Computed values

1. tetragonal Zr₄VCN₄ (I4mm): r²SCAN+rVV10 net magnetic moment 0.21 μB/atom
2. monoclinic Ba₂Cu₂HfS₅ (C2/m), neutral S-site vacancy (VS) (next to 2 Cu), 30-atom cell: r2SCAN (remark: doubtful: the moment doesn't fit the electron count, so bands are partly filled on this k-mesh) net spin moment of the cell 1.111 μB, largest spin moment on one atom 0.042 μB
3. rhombohedral NaBi₂TaO₆ (R3), Mo replacing Ta (MoTa), 1 in 4: r2SCAN lattice constant a 5.817 Å, lattice constant c 14.68 Å, mean distance from the doped site to its 6 nearest neighbours 2.008 Å, change in volume per atom 0.544 %
4. rhombohedral CoNi₂Zn (R3̄m): HSE06 (remark: doubtful: it includes the strain energy of another functional's geometry) formation energy -0.02 eV/atom
5. cubic PdNi₇ (Fm3̄m), Cd replacing Pd (CdPd), 1 in 4: PBEsol+DMFT largest lasting moment of a d shell in the paramagnet 0.375 μB, largest instantaneous moment of a d shell 1.043 μB
6. orthorhombic Ti₅Co₆Zn (Immm): r2SCAN (remark: without LO-TO splitting) highest zone-center phonon frequency 334 cm-1
7. rhombohedral Tl₂MnSnBr₆ (R3̄): LDA net magnetic moment 0.50 μB/atom
8. monoclinic CsCuBi₂S₄ (P2₁/m), Te replacing S (TeS) (next to 4 Bi), 1 in 16: HSE06 mean distance from the doped site to its 4 nearest neighbours 3.104 Å
9. monoclinic ordered GaP₀.₂As₀.₄Sb₀.₄(0 1 0) surface (Cm), 4.1 Å film: PBEsol calculated band gap 1.33 eV
10. monoclinic Sn₂Si₅ (C2/m), Bi replacing Si (BiSi) (site 2 of 5), 1 in 30: SevenNet-0 (machine-learned potential) substitution energy 0.52 eV
11. hexagonal MoNiCu(112̄0) surface (P6̄m2), 4.1 Å film: LDA (remark: doubtful: it includes the strain energy of another functional's geometry) surface energy 2.75 J/m2
12. Ag5Al (P4/mmm), neutral Ag vacancy (site 2 of 3), 24-atom cell: r²SCAN+D3(BJ) density of states within about 0.4 eV of the Fermi level 0.286 states/eV per atom